Computed values

SiH3Cl* dissociation to SiH2Cl* and H* on the Ni/Si-terminated NiSi(111) surface at a preadsorbed CO coverage of 8.6 nm⁻², 1.16 nm² surface supercell
functional: RPBE//rev-vdW-DF2
remark: the surface itself rearranges; the reactant is unbound in this method, so this means little
transition-state energy relative to the adsorbed reactant: 1.37 eV